First-principles data

methylated amorphous SiO2 (a model of SiOCH), with 2.8 Si-CH3 and 1.4 OH per nm², TiCl4 adsorbed, 1.45 nm² cell by transition-state theory on ωB97M-V//r2SCAN+rVV10 (remark: not checked against measurements; one patch of a glass that a learned potential made; the slab may have a lower form) => molecular desorption activation energy from the local Arrhenius slope at 250 °C 0.51 eV, log10(k_des/s⁻¹) for molecular desorption at 150 °C 10.7, log10(k_des/s⁻¹) for molecular desorption at 250 °C 11.9, log10(k_des/s⁻¹) for molecular desorption at 350 °C 12.7